[DFT (LDA)] monoclinic GeMn₂Ni₄Zn (C2/m, monoclinic), uniaxial [001] strain of -2.4%: density of states within about 0.2 eV of the Fermi energy = 0.432 states/eV per atom, DOS spin polarization near EF = 8.13 %, maximum local spin moment = 3.418 μB
[optB88-vdW] hexagonal NbS₂Se₂W (P6̄m2, hexagonal), +2% biaxial (0001) strain at constant perpendicular cell length: density of states within about 0.2 eV of the Fermi energy = 0.546 states/eV per atom, E(ε) − E(0) = 11.76 meV per atom, average in-plane stress (σxx + σyy)/2 (tensile > 0) = 4.292 GPa